Computed values

## tetragonal Ba₂Ca₂SbBiS [I4mm]
vdW-DF results
calculated band gap: 0.94 eV

## SnPt2S3Se3 [P3m1], -2.4% biaxial strain in the (0001) plane, other dimensions held
rVV10 results
remark: doubtful: the gap is so narrow that the bands may be inverted
electron effective mass m*: 0.47 mₑ

## trigonal NbGeC₂ [P3m1]
WC results
DOS within ~0.4 eV of EF: 0.335 states/eV per atom

## tetragonal Cd₃MnS₃Se [P4/mmm]
PET-OMat-S (machine-learned potential) results
remark: not the ground state
ΔHf: -0.46 eV per atom

## monoclinic P₂WO₆ [C2/m]
r2SCAN results
calculated band gap: 1.60 eV

## monoclinic Fe₂Mn [C2/m], +1.5% [010] uniaxial strain
HSE03 results
calculated band gap: 0.00 eV

## tetragonal Nb₃MoRu₂ [P4/mmm], +0.75% [001] uniaxial strain
r2SCAN results
calculated band gap: 0.00 eV

## orthorhombic Rh₂GeAs [Pmc2₁]
TM results
remark: doubtful: it includes the strain energy of another functional's geometry
ΔHf: -0.62 eV per atom